Computed values

According to PBEsol on HSE06 geometries, the (Beᵢ + P_N) complex in alpha-gallium nitride (charge +1, spin 1/2, about Cs symmetry, nucleus: Ga with 4 N at 1.93 to 1.97 Å, 3.88 Å from the atom with the most spin) (remark: this charge is never the stable one) has a C_Q(⁶⁹Ga) of 8.73 MHz and a Voronoi atomic spin population ρ of 0.006 electrons.